Within r²SCAN, CuSeS (P213) is found to have an imaginary part of the dielectric constant due to interband transitions at 0.5 eV of 28, an imaginary part of the dielectric constant due to interband transitions at 0.75 eV of 16, an imaginary part of the dielectric constant due to interband transitions at 1 eV of 8.8, an imaginary part of the dielectric constant due to interband transitions at 1.25 eV of 6.0, an imaginary part of the dielectric constant due to interband transitions at 1.5 eV of 3.9 and an imaginary part of the dielectric constant due to interband transitions at 2 eV of 1.4. Within r²SCAN, the Pd-Zn-In-Ga compound PdZnInGa (Cm) is found to have an imaginary part of the dielectric constant due to interband transitions at 0.5 eV of 17, an imaginary part of the dielectric constant due to interband transitions at 0.75 eV of 36, an imaginary part of the dielectric constant due to interband transitions at 1 eV of 36, an imaginary part of the dielectric constant due to interband transitions at 1.25 eV of 31, an imaginary part of the dielectric constant due to interband transitions at 1.5 eV of 36 and an imaginary part of the dielectric constant due to interband transitions at 2 eV of 26. Within r²SCAN, La2Ga2Al5 (P4/mmm) is found to have an imaginary part of the dielectric constant due to interband transitions at 3 eV of 17 and an imaginary part of the dielectric constant due to interband transitions at 5 eV of 7.3. the Co-Ni-Ir compound Co2Ni5Ir (Immm) was studied in r²SCAN, where its imaginary part of the dielectric constant due to interband transitions at 0.5 eV equals 103, its imaginary part of the dielectric constant due to interband transitions at 0.75 eV equals 74, its imaginary part of the dielectric constant due to interband transitions at 1 eV equals 49, its imaginary part of the dielectric constant due to interband transitions at 1.25 eV equals 43, its imaginary part of the dielectric constant due to interband transitions at 1.5 eV equals 43 and its imaginary part of the dielectric constant due to interband transitions at 2 eV equals 30. Within r²SCAN, the Sr-Y-Ag compound SrY3Ag4 (P4/mmm) is found to have an imaginary part of the dielectric constant due to interband transitions at 0.5 eV of 53, an imaginary part of the dielectric constant due to interband transitions at 0.75 eV of 44, an imaginary part of the dielectric constant due to interband transitions at 1 eV of 19, an imaginary part of the dielectric constant due to interband transitions at 1.25 eV of 9.6, an imaginary part of the dielectric constant due to interband transitions at 1.5 eV of 5.4 and an imaginary part of the dielectric constant due to interband transitions at 2 eV of 5.1. Within r²SCAN, barium zinc silicide (Ba3Zn4Si4) (Immm) is found to have an imaginary part of the dielectric constant due to interband transitions at 3 eV of 14 and an imaginary part of the dielectric constant due to interband transitions at 5 eV of 6.8. Within r²SCAN, ZrTa2Nb3 (P4/mmm) is found to have an imaginary part of the dielectric constant due to interband transitions at 0.5 eV of 113, an imaginary part of the dielectric constant due to interband transitions at 0.75 eV of 59, an imaginary part of the dielectric constant due to interband transitions at 1 eV of 27, an imaginary part of the dielectric constant due to interband transitions at 1.25 eV of 18, an imaginary part of the dielectric constant due to interband transitions at 1.5 eV of 16 and an imaginary part of the dielectric constant due to interband transitions at 2 eV of 13. Within r²SCAN, Zr6NbRh2 (C2/m) is found to have an imaginary part of the dielectric constant due to interband transitions at 0.5 eV of 112, an imaginary part of the dielectric constant due to interband transitions at 0.75 eV of 69, an imaginary part of the dielectric constant due to interband transitions at 1 eV of 50, an imaginary part of the dielectric constant due to interband transitions at 1.25 eV of 40, an imaginary part of the dielectric constant due to interband transitions at 1.5 eV of 36 and an imaginary part of the dielectric constant due to interband transitions at 2 eV of 24.